DFT results

r2SCAN+rVV10 run on C5H4MnN2O5 in P21, monoclinic finished: energy above the hull (EAH) = 126 meV/atom, E_coh = 5.23 eV per atom, mass per unit volume = 2.19 g/cm^3
r²SCAN run on HfAg2Zn3 in P4/mmm finished: Hf 5d PDOS per atom integrated over occupied states = 3.6, DOS-weighted average of E − EF over occupied Hf 5d states = -1.84 eV, Ag 4d PDOS per atom integrated over occupied states = 9.9, DOS-weighted average of E − EF over occupied Ag 4d states = -5.34 eV, Zn 3d PDOS per atom integrated over occupied states = 10, DOS-weighted average of E − EF over occupied Zn 3d states = -7.60 eV
r2SCAN+U run on MgGe4V2O12 in P1, triclinic finished: effective mass of electrons at an angle of 18° to [11−1] = 6.4 m0, effective mass of electrons at an angle of 12° to [1−1−1] = 20 m0
r²SCAN run on CaLaCuZn in F-43m finished: average QTAIM atomic volume of Ca = 14.8 Å3, average QTAIM atomic volume of La = 25.4 Å3, average QTAIM atomic volume of Cu = 27.9 Å3, average QTAIM atomic volume of Zn = 28.7 Å3
r2SCAN+rVV10 run on KGe3As3 in Pnma, orthorhombic finished: bulk modulus K = 21 GPa
r²SCAN run on CaYGaGe in Amm2 finished: bare intraband plasma frequency ħω_p = 2.81 eV, smallest principal Drude plasma energy ħω_p = 2.22 eV, lowest plasmon energy ħω_pl = 13.80 eV, αs (opaque sample) = 55 %, VLT (10 nm film) = 33 %, energy width ΔE of the hyperbolic window = 0.00 eV
r2SCAN+U run on Cs3Li2PuCl9 in P-3m1, trigonal finished: formation energy per atom = -2.19 eV per atom
r²SCAN run on YCo4Ga8 in I4/mmm, tetragonal finished: Y-4d N(EF) per eV per Y atom = 0.44, Co-3d N(EF) per eV per Co atom = 0.91, Ga-4s N(EF) per eV per Ga atom = 0.033, Ga-4p N(EF) per eV per Ga atom = 0.17
r²SCAN run on ordered HfAsTe0.5S0.5 in Imm2, orthorhombic finished: ε2^inter(3 eV) = 11, ε2^inter(5 eV) = 11
HSE06 run on Ra2PbO4 in I4/mmm, tetragonal finished: theoretical lowest direct bandgap = 2.83 eV, theoretical band-gap energy (incl. SOC) = 2.12 eV, theoretical lowest direct bandgap including spin-orbit interaction = 2.76 eV
r2SCAN+U+rVV10 run on CsFeH3CP2O10 in P21/c, monoclinic finished: average QTAIM atomic volume of Cs = 36.9 Å3, average QTAIM atomic volume of Fe = 7.5 Å3, average QTAIM atomic volume of H = 1.4 Å3, average QTAIM atomic volume of C = 5.1 Å3, average QTAIM atomic volume of P = 2.8 Å3, average QTAIM atomic volume of O = 16.5 Å3
r²SCAN run on Ca6Pd2Al in Immm finished: average QTAIM charge of Ca = 1.16 e, average QTAIM charge of Pd = -2.47 e, average QTAIM charge of Al = -2.01 e
r²SCAN run on Ti5Ta2Co2Zn in P4/mbm, tetragonal finished: formation energy per atom = -0.12 eV per atom
r2SCAN+U+rVV10 run on FeMoCl6 in P-31c finished: net spin moment = 0.00 Bohr magnetons per atom
r2SCAN shifted to the HSE06 gap run on BaCuTiSe3 in Cmcm, orthorhombic finished: n∞ = 2.80, high-frequency dielectric constant ε∞ = 7.85, refractive index at 589 nm = 3.28, long-wavelength refractive-index anisotropy = 0.414, birefringence at 589 nm = 0.827, photon energy hν at the 1 per micron onset of direct absorption = 1.70 eV
r²SCAN run on Sc4MgCo in F-43m, cubic finished: Sc-3d N(EF) per eV per Sc atom = 1.16, Co-3d N(EF) per eV per Co atom = 0.46
r²SCAN run on PdAgZn4 in C2/m, monoclinic finished: bare intraband plasma frequency ħω_p = 7.95 eV, smallest principal Drude plasma energy ħω_p = 7.07 eV, lowest plasmon energy ħω_pl = 12.05 eV, −ε1/ε2 at 633 nm = 1.4, αs (opaque sample) = 24 %, VLT (10 nm film) = 34 %
r²SCAN run on La2Ir2Cu in Immm, orthorhombic finished: average QTAIM charge of La = 1.41 e, average QTAIM charge of Ir = -1.34 e, average QTAIM charge of Cu = -0.14 e
r²SCAN run on Y4MgSn4 in Pnma, orthorhombic finished: average QTAIM charge of Y = 1.55 e, average QTAIM charge of Mg = 1.47 e, average QTAIM charge of Sn = -1.91 e
r2SCAN+U run on Ba2YFeO6 in Fm-3m, cubic finished: average QTAIM atomic volume of Ba = 21.6 Å3, average QTAIM atomic volume of Y = 11.7 Å3, average QTAIM atomic volume of Fe = 6.3 Å3, average QTAIM atomic volume of O = 12.8 Å3
r2SCAN+U+rVV10 shifted to the HSE06 gap run on CrF3 in R-3, rhombohedral finished: real part of the refractive index at 589 nm with the electric field perpendicular to c = 1.60, refractive index at 589 nm for light polarized along c = 1.52; vs measured: CrF3 (R-3c): refractive index = 1.568 (at 589 nm, in the basal plane), refractive index = 1.582 (at 589 nm, along c)
r²SCAN run on Sc2ZrGa4 in I4/mmm finished: maximum ρλ over the transport axes = 13.2 ×10⁻¹⁶ Ω m²
r²SCAN run on V8Mn2Fe in C2/m, monoclinic finished: magnetic moment at the Mn site = -1.25 μ_B, magnetic moment at the Fe site = -1.47 μ_B
r2SCAN+rVV10 shifted to the HSE06 gap run on Rb2CaSn2Se4 in C2/m finished: n∞ = 2.73, high-frequency dielectric constant ε∞ = 7.46, refractive index at 589 nm = 3.74, long-wavelength refractive-index anisotropy = 0.628, birefringence at 589 nm = 2.919, photon energy hν at the 1 per micron onset of direct absorption = 1.32 eV